DFT results

r2SCAN+rVV10 gives Fm-3m Rh(100) on Pmc21 AlGaN2(010) [wurtzite (10-10)] a shortest distance across of 2.08 Å and an interface dipole of 0.317 eV.